First-principles data

Formula & Symmetry & Functional & Exfoliation energy per unit area [meV/Å²] & Energy cost per atom of exfoliating a layer [meV atom⁻¹] & Monolayer DOS at E_F [per eV per atom] & Monolayer work function [eV] & Monolayer thickness excluding van der Waals radii [Å] \\
\hline
Pd5BiSe2 (palladium bismuth selenide) & I4/mmm & r2SCAN+rVV10 & 32.3 & 70 & 0.45 & 4.88 & 6.62 \\